Calculated properties

According to GGA-PBEsol, Ca3Sc3Sn2TaO14 (space group P321) has an electron effective mass m* of 0.55 m_e. At the SCAN level, BiMoN3 (space group Ama2) (-1% [100] uniaxial strain) shows an electron effective mass m* of 0.43 m_e.